Simulation summary

| compound | symmetry | case | method | remark | result |
|---|---|---|---|---|---|
| CdZn3S3Se | Amm2 | neutral S vacancy (next to 1 Cd and 3 Zn), 32-atom cell, from the pure elements | DFT (LDA) | doubtful: it includes the strain energy of another functional's geometry | E_form 3.28 eV |
| Cs2ThI6 | P-3m1, trigonal | (0001) face, film thickness 20.5 Å | MACE-MPA-0 (machine-learned potential) | - | specific surface energy 0.03 J/m² |
| CaLa4Y | P4/mmm, tetragonal | - | PET-MAD-S 1.6 (machine-learned potential) | - | cell volume per atom 36.8 A^3/atom |
| Sc2ZrIn | I4/mmm, tetragonal | (100) face, film thickness 10.9 Å | DFT-PBEsol | - | DOS near E_F (about ±0.2 eV) 1.579 states/eV per atom |
| SnGe3O8 | P2/m, monoclinic | neutral missing O atom (site 3 of 4), 48-atom host supercell, chemical potentials taken from the elemental phases | SevenNet-0 (machine-learned potential) | doubtful | E_form 4.13 eV |
| Nb5Mo | P4/mmm, tetragonal | (110) face, film thickness 9.2 Å | DFT-r2SCAN | - | DOS near E_F (about ±0.2 eV) 1.093 states/eV per atom |
| Sc2Ta3C4 | C2/m, monoclinic | (001) face, film thickness 6.9 Å | DFT-r2SCAN | - | vacuum work function 2.60 eV |
| MgSn7O8 | Amm2, orthorhombic | free-standing 2D crystal, N = 2 layers | sX-LDA | - | calculated smallest valence-to-conduction band gap at the same k-point 1.923 eV |
| Ni3Ge4 | C2/m, monoclinic | (001) face, film thickness 14.0 Å | DFT-PBEsol | - | calculated E_g 0.00 eV |
| Al2BP3 | Cm, monoclinic | neutral antisite Al on the P sublattice (site 2 of 6), 72-atom host supercell, chemical potentials taken from the elemental phases | PET-OMat-S (machine-learned potential) | - | E_form 2.68 eV |
| Hf2CuSi4 | Cmcm, orthorhombic | (001) face, film thickness 9.1 Å | DFT (LDA) | doubtful: it includes the strain energy of another functional's geometry | specific surface energy 2.26 J/m² |
| U2IrC2 | I4/mmm, tetragonal | neutral antisite Ir on the U sublattice, 25-atom host supercell, chemical potentials taken from the elemental phases | SevenNet-0 (machine-learned potential) | - | E_form 1.74 eV |
| Ca3Pt2In3 | P-62m, hexagonal | (10-10) face, film thickness 19.1 Å | HSEsol | doubtful | DOS near E_F (about ±0.2 eV) 0.465 states/eV per atom |
| MnFeIrAl | R3m | - | DFT-PBEsol | doubtful | DOS near E_F (about ±0.4 eV) 0.688 states/eV per atom; maximum local spin moment 2.796 μB |
| CaNbBi2O8 | Cmmm, orthorhombic | - | DFT-HSE06 | - | DOS near E_F (about ±0.4 eV) 0.129 states/eV per atom |
| Sr4Ca6PdIr3 | P1, triclinic | - | DFT-HSE06 | doubtful: it includes the strain energy of another functional's geometry | mixing enthalpy with respect to C2/m Sr2Ca3Ir2 and C2/m Sr2Ca3Pd2 -10.21 meV per atom |
| Ca2Pd3Sb | P63/mmc | (10-10) surface, 9.7 Å film | DFT-PBEsol | doubtful | DOS near E_F (about ±0.2 eV) 0.529 states/eV per atom |
| Sn6SSe5 | C2/m, monoclinic | (010) face, film thickness 12.6 Å | DFT-HSE06 | doubtful: it includes the strain energy of another functional's geometry | specific surface energy 0.12 J/m² |
| NiAl7 | Fm-3m, cubic | Cu-for-Ni substitution, substitution level 1/4 | DFT-r2SCAN | - | DOS near E_F (about ±0.4 eV) 0.381 states/eV per atom |
| Hf3S4Te2 | C2/m, monoclinic | free-standing 2D crystal, N = 2 layers | DFT (LDA) | - | DOS near E_F (about ±0.2 eV) 0.164 states/eV per atom |
| Chevrel-phase Mo3Se4 | - | Ti-for-Mo substitution, substitution level 1/12 | SevenNet-0 (machine-learned potential) | - | substitution energy E_sub -1.40 eV |
| Pt2Ni | I4/mmm, tetragonal | (100) face, film thickness 8.1 Å | MEAM (force field) | - | specific surface energy 2.08 J/m² |
| SrInSn4 | Immm, orthorhombic | (010) face, film thickness 14.0 Å | DFT-r2SCAN | - | DOS near E_F (about ±0.2 eV) 0.411 states/eV per atom |
| Sr3CaO4 | Pm-3m, cubic | - | HSE12 | - | harmonic mean of the directional hole effective masses 0.871 m_0 |